Q: What does r²SCAN+rVV10 with HSE06 band edges give for hexagonal BN (0001) on a tetragonal AcOCl (001) substrate?
A: The ΔEv (BN relative to AcOCl) is 0.89 eV and the ΔEc (BN relative to AcOCl) is 0.72 eV.

Q: What does r²SCAN+rVV10 with HSE06 band edges give for F-43m AlP(110) on F-43m InSb(110)?
A: The ΔEv (AlP relative to InSb) is -0.97 eV and the ΔEc (AlP relative to InSb) is 1.21 eV.

Task: estimate the r²SCAN+rVV10 with HSE06 band edges result for tetragonal AlInP2 (112) [zincblende (110)] on a monoclinic SrNb2O6 (010) substrate.
Answer: ΔEv (AlInP2 relative to SrNb2O6) 3.13 eV and ΔEc (AlInP2 relative to SrNb2O6) 0.80 eV

Task: estimate the r²SCAN+rVV10 with HSE06 band edges result for tetragonal HfO2 (001) on an orthorhombic BaTiO3 (100) substrate.
Answer: ΔEv (HfO2 relative to BaTiO3) -0.83 eV and ΔEc (HfO2 relative to BaTiO3) 1.96 eV

Q: What does r²SCAN+rVV10 with HSE06 band edges give for orthorhombic K2S3 (010) on a cubic SrO (100) substrate?
A: The ΔEv (K2S3 relative to SrO) is 0.75 eV and the ΔEc (K2S3 relative to SrO) is -1.66 eV.

Task: estimate the HSE06 result for chalcopyrite MgGeP2 (100) on a cubic AlP (100) substrate, fit 2 (remark: not checked against measurements).
Answer: ΔEv (MgGeP2 relative to AlP) 0.19 eV and ΔEc (MgGeP2 relative to AlP) 0.01 eV

Q: What does HSE06 give for cubic CuBr (100) on a tetragonal InGaAs2 (001) [zincblende (100)] substrate, fit 3 (remark: not checked against measurements)?
A: The ΔEv (CuBr relative to InGaAs2) is 0.16 eV and the ΔEc (CuBr relative to InGaAs2) is 1.75 eV.

Task: estimate the r²SCAN+rVV10 with HSE06 band edges result for SiC (110) [F-43m] on a cubic GaSb (110) substrate.
Answer: ΔEv (SiC relative to GaSb) -1.35 eV and ΔEc (SiC relative to GaSb) 0.26 eV

Q: What does r²SCAN+rVV10 with HSE06 band edges give for cubic InP (111)B on a hexagonal WS2 (0001) substrate?
A: The ΔEv (InP relative to WS2) is 0.62 eV and the ΔEc (InP relative to WS2) is 0.50 eV.

Q: What does r²SCAN+rVV10 with HSE06 band edges give for cubic C (100) on a monoclinic HfZrO4 (001) [ferroelectric hafnia (100)] substrate?
A: The ΔEv (C relative to HfZrO4) is 3.48 eV and the ΔEc (C relative to HfZrO4) is 3.07 eV.

Q: What does r²SCAN+rVV10 with HSE06 band edges give for rhombohedral CaCO3 (0001) on a paraelectric BaAl2O4 (0001) substrate?
A: The ΔEv (CaCO3 relative to BaAl2O4) is -0.12 eV and the ΔEc (CaCO3 relative to BaAl2O4) is 1.38 eV.

Task: estimate the r²SCAN+rVV10 with HSE06 band edges result for MoSi2-type OsAl2 (001) on a ferroelectric orthorhombic HfO2 (100) substrate.
Answer: ΔEv (OsAl2 relative to HfO2) 3.53 eV and ΔEc (OsAl2 relative to HfO2) -1.47 eV

Task: estimate the HSE06 result for cubic InAs (100) on a tetragonal AlInAs2 (001) [zincblende (100)] substrate, fit 4 (remark: not checked against measurements).
Answer: ΔEv (InAs relative to AlInAs2) 0.18 eV and ΔEc (InAs relative to AlInAs2) -0.95 eV

Q: What does r²SCAN+rVV10 with HSE06 band edges give for cubic BeS (110) on a cubic ScNiBi (110) substrate?
A: The ΔEv (BeS relative to ScNiBi) is -2.69 eV and the ΔEc (BeS relative to ScNiBi) is 1.19 eV.

Q: What does r²SCAN+rVV10 with HSE06 band edges give for P63/mmc Sc2O2S(0001) on C2/c Li3TaO4(001)?
A: The ΔEv (Sc2O2S relative to Li3TaO4) is 1.83 eV and the ΔEc (Sc2O2S relative to Li3TaO4) is -1.09 eV.

Q: What does r²SCAN+rVV10 with HSE06 band edges give for F-43m BeSe(110) on Pna21 BeSiN2(010)?
A: The ΔEv (BeSe relative to BeSiN2) is 1.72 eV and the ΔEc (BeSe relative to BeSiN2) is -1.45 eV.

Q: What does r²SCAN+rVV10 give for cubic InP (110) on a tetragonal CuInSe2 (110) substrate?
A: The ΔEv (InP relative to CuInSe2) is -0.51 eV.

Task: estimate the r²SCAN+rVV10 with HSE06 band edges result for Fm-3m CaF2(110) on P4/nmm SnO(001).
Answer: ΔEv (CaF2 relative to SnO) -4.48 eV and ΔEc (CaF2 relative to SnO) 4.77 eV

Q: What does r²SCAN+rVV10 with HSE06 band edges give for orthorhombic GeS (100) on a monoclinic La2Si2O7 (001) substrate?
A: The ΔEv (GeS relative to La2Si2O7) is 2.75 eV and the ΔEc (GeS relative to La2Si2O7) is -2.51 eV.

Q: What does HSE06 give for P-4m2 InGaP2(100) [zincblende (110)] on P-4m2 AlInAs2(100) [zincblende (110)] (remark: not checked against measurements)?
A: The ΔEv (InGaP2 relative to AlInAs2) is -0.28 eV and the ΔEc (InGaP2 relative to AlInAs2) is 0.11 eV.

Task: estimate the r²SCAN+rVV10 with HSE06 band edges result for R-3m GeSb2Te4(0001) on Cmcm NaAlF4(010).
Answer: ΔEv (GeSb2Te4 relative to NaAlF4) 5.44 eV

Task: estimate the r²SCAN+rVV10 with HSE06 band edges result for zircon-type HfSiO4 (100) on a cubic InP (110) substrate.
Answer: ΔEv (HfSiO4 relative to InP) -3.45 eV and ΔEc (HfSiO4 relative to InP) 2.46 eV

Task: estimate the r²SCAN+rVV10 with HSE06 band edges result for monoclinic Ag2SiS3 (001) on a cubic InSb (100) substrate.
Answer: ΔEv (Ag2SiS3 relative to InSb) -1.67 eV

Q: What does r²SCAN+rVV10 with HSE06 band edges give for P-3m1 SrZn2As2(0001) on Pnma GeSe(001)?
A: The ΔEv (SrZn2As2 relative to GeSe) is 0.22 eV and the ΔEc (SrZn2As2 relative to GeSe) is -0.02 eV.

Q: What does r²SCAN+rVV10 with HSE06 band edges give for P63/mmc SrIn2P2(0001) on I-42d SiO2(110)?
A: The ΔEv (SrIn2P2 relative to SiO2) is 4.21 eV and the ΔEc (SrIn2P2 relative to SiO2) is -2.62 eV.

Task: estimate the r²SCAN+rVV10 with HSE06 band edges result for cubic CdSe (110) on a cubic PbSe (110) substrate.
Answer: ΔEv (CdSe relative to PbSe) -0.98 eV

Q: What does r²SCAN+rVV10 with HSE06 band edges give for cubic Rb2PtCl6 (100) on a hexagonal CdSe (10-10) substrate?
A: The ΔEv (Rb2PtCl6 relative to CdSe) is -1.17 eV and the ΔEc (Rb2PtCl6 relative to CdSe) is 0.38 eV.

Task: estimate the r²SCAN+rVV10 with HSE06 band edges result for P21/c As2Se3(010) on I-4 ZnIn2Te4(100).
Answer: ΔEv (As2Se3 relative to ZnIn2Te4) 0.18 eV and ΔEc (As2Se3 relative to ZnIn2Te4) 0.70 eV

Task: estimate the r²SCAN+rVV10 with HSE06 band edges result for rhombohedral Bi2GeTe4 (0001) on an emplectite BiCuS2 (001) substrate.
Answer: ΔEv (Bi2GeTe4 relative to BiCuS2) 0.77 eV

Task: estimate the r²SCAN+rVV10 with HSE06 band edges result for tetragonal CdSnAs2 (100) on a tetragonal AgGaSe2 (101) substrate.
Answer: ΔEv (CdSnAs2 relative to AgGaSe2) 0.21 eV and ΔEc (CdSnAs2 relative to AgGaSe2) -0.99 eV

Task: estimate the r²SCAN+rVV10 with HSE06 band edges result for tetragonal PbTiO3 (100) on a cubic LaAlO3 (110) substrate.
Answer: ΔEv (PbTiO3 relative to LaAlO3) 1.03 eV and ΔEc (PbTiO3 relative to LaAlO3) -0.98 eV

In the lab, Te on CdS shows a Schottky barrier for electrons of 1.1 eV.
Task: estimate the r²SCAN+rVV10 with HSE06 band edges result for trigonal Te (10-10) on a cubic CdS (100) substrate.
Answer: ΔEv (Te relative to CdS) 1.05 eV and ΔEc (Te relative to CdS) -0.65 eV